## HfO2 (amorphous, 6.7 surface F per nm²), F atom (bonded to W; one of 3 alike) of intact adsorbed WF6, coverage 0.84 per nm²
r2SCAN ΔSCF on r2SCAN+rVV10 geometries results
remark: not checked against measurements; one small patch, and a learned potential made the glass; the surface is metastable, as it has a lower form; a bond of the surface opens
E_B(F 1s) − E_B(F 1s, F bonded to W in WF6 gas): -2.58 eV
initial-state component of the F 1s binding energy shift with respect to F bound to W in gaseous WF6: -1.25 eV
final-state relaxation contribution to the F 1s chemical shift from fluorine bonded to tungsten in the free WF6 molecule: -1.33 eV

## ruthenium monosilicide (RuSi) (Pm-3m, #221), vanadium dopant on a Ru site, rich limits set by the pure elements or spontaneous vacancies, ignoring other compounds
RPBE on r2SCAN geometries results
remark: not checked against measurements; the lone guest isn't fully relaxed
V impurity formation energy in the Ru-rich limit, referenced to bulk V: 0.28 eV
V impurity formation energy in the Si-rich limit, referenced to bulk V: -0.19 eV

## adsorbed MoCl on Si-terminated Mo3Si(110) carrying 5.9 pre-adsorbed O per nm², 1.35 nm² cell
rev-vdW-DF2 results
remark: this method missed its lab check on clean surfaces
formation energy referenced to solid Mo and gas-phase HCl and H2: -0.95 eV
change in adsorption energy relative to the clean surface (positive = weaker binding): -0.16 eV

## gas-phase dissociation Co(vtms)(CO)(NO)⁻ → Co(vtms)(CO)⁻ + NO, vtms: vinyltrimethylsilane
ωB97M-V//ωB97X-D3(BJ) results
remark: not checked against measurements; the double hybrid and the other functionals disagree; spin-contaminated; a ground state's spin is unsure
energy of dissociation at 0 K: 2.03 eV

## bilayer of ZrSSe (S-Zr-Se from the bottom) in AbC AbC stacking, sites lettered from the bottom, anions in capitals
r2SCAN+rVV10 results
vertical separation between the closest atomic planes of neighboring layers: 3.050 Å
frequency of the shearing vibration between rigid layers: 18.1 cm-1
rigid-layer breathing mode frequency: 35.0 cm-1

## Co at the Σ = 9 (221)[1-10] symmetric tilt grain boundary in fcc Rh, substituting for Rh, 4.62 solute atoms per nm²
LDA + Landauer transport results
remark: the same calculation in r2SCAN missed its lab check on pure metals' clean boundaries; the functionals differ widely on the added resistance; what a magnetic solute adds depends strongly on the functional; may not be converged
solute contribution to the specific grain boundary resistance: 0.009 fΩ m²
RA: 0.415 fΩ m²
1 − T̄ (T̄ = mean electron transmission probability): 48.3 %
Landauer conductance per unit cross-sectional area: 1.162 ×10¹⁵ S/m²

## α-SiO2 (quartz) (10-10) with 7.6 vicinal Si–OH per nm², etch step (*O)SiF3 + H2O(g) → *OH + SiF3(OH)(g) (H2O breaking the last Si-O back bond; once the site has reacted with 2 HF), 1.31 nm² cell
r2SCAN+rVV10 results
d(O–H) of the new bond in the product: 0.97 Å

## gas-phase dissociation NiMe2(cod)⁺ (rearranged) → NiMe(cod) + CH3⁺, cod: 1,5-cyclooctadiene
ωB97M-V//ωB97X-D3(BJ) results
remark: not checked against measurements
energy of dissociation at 0 K: 6.49 eV

## zb-ZnO (F-43m) (110) free-standing film of 10 cation layers, indexed on a 4.5 × 4.5 × 4.5 Å cell, 2×2 cell, with 6 H2O taken up on each face per 58 Å² cell
r2SCAN+rVV10 results
remark: not checked against measurements
cation Bader charge averaged over cation layer 1 on both sides (layer 1 = outermost): 1.34 e
cation Bader charge averaged over cation layer 2 on both sides (layer 1 = outermost): 1.27 e
cation Bader charge averaged over cation layer 3 on both sides (layer 1 = outermost): 1.26 e
cation Bader charge averaged over cation layer 4 on both sides (layer 1 = outermost): 1.26 e
cation Bader charge averaged over cation layer 5 on both sides (layer 1 = outermost): 1.26 e

## bulk GaAs (F-43m) in which 1.56% of the arsenic sites are occupied by phosphorus (impurity density 3.4×10²⁰ cm⁻³), periodic array of neutral dopants, at the undoped r2SCAN lattice, no spin-orbit coupling
r²SCAN results
remark: not checked against measurements
energy of the L valley above the CBM (undoped): 0.410 eV
dopant-induced change in the L-valley offset from the conduction band edge: -0.003 eV

## aluminum nitride (AlN), Cr dopant on an Al site (Cr_Al), charge +2, spin 1/2, about Cs symmetry, nucleus: Al with 4 N at 1.86 to 1.99 Å, 3.11 Å from the atom with the most spin, mean of 4 alike
r2SCAN on HSE06 geometries results
quadrupole coupling constant C_Q(²⁷Al): 9.22 MHz
spin-up minus spin-down electron count in the atom's Voronoi cell: 0.005 electrons

## germanium (Ge) (Fd-3m, #227), ordered P-for-Ge substitution (1 per 16 Ge sites), neutral Ge15P cell of symmetry R3m
GGA-PBEsol results
average lattice parameter a referred to the host unit cell: 5.673 Å

## gaseous LaCl2Br, name: bromodichlorolanthanum
binary-encounter-Bethe (BEB) theory on G0W0 levels//ωB97X-D3(BJ) results
remark: not checked against measurements
total ionization cross section at an incident electron energy of 12 eV: 0.620 Å²
total ionization cross section at an incident electron energy of 15 eV: 3.75 Å²
total ionization cross section at an incident electron energy of 20 eV: 7.95 Å²
total ionization cross section at an incident electron energy of 30 eV: 12.9 Å²
total ionization cross section at an incident electron energy of 50 eV: 16.4 Å²
total ionization cross section at an incident electron energy of 70 eV: 16.8 Å²

## interstitial H near the Si(001)/SiO2 interface, 2.7 Å into the amorphous SiO2 from interface 1, bonded to 1 O at charge +1, bonded to 1 Si at charge -1, Fermi level at the VBM of Si, against H2 molecules
r²SCAN results
remark: one site in one model; its depth differs with its charge; not checked against measurements
formation energy of the defect with charge q = +1: 1.29 eV

## fluorinated (-111)-oriented slab of monoclinic ZrO2 with 18.0 × 10¹⁴ fluorine atoms per cm², ligand transfer F* + SiHCl(CH3)2 → H* + SiFCl(CH3)2, which hands H to a top Zr atom (originally bonded to 5 F and 3 O), 1.33 nm² cell
r2SCAN+rVV10 results
remark: the product has a lower form; the starting site has a lower form; the surface is metastable, as it has a lower form
ZPE correction to the reaction energy (separated reactants → separated products): -0.02 eV

## HF2⁻-driven scission of the Si–P bond of SiF3–PH2, a cluster model of P-doped silicon, in aqueous solution, 3 further explicit waters, etchant at 1 mol/L, associative path
ωB97M-V/C-PCM//B3LYP-D4 results
remark: this method missed its lab check
free energy of the pre-reaction complex with respect to the isolated reactants at 25 °C: 39.1 kJ/mol
Gibbs free energy of the first intermediate (adduct) relative to the separated reactants at 25 °C: -13.5 kJ/mol
G(TS2) − G(separated reactants) for the Si–F bond-forming and H-transfer step at 25 °C: 8.4 kJ/mol
ΔG of the second intermediate vs. separated reactants (adduct, 25 °C): -2.0 kJ/mol
TS3 Gibbs energy vs. free reactants (2 H transfers, 25 °C): 3.6 kJ/mol
G_rel of the 3rd intermediate (adduct, T = 25 °C, zero at isolated reactants): -93.2 kJ/mol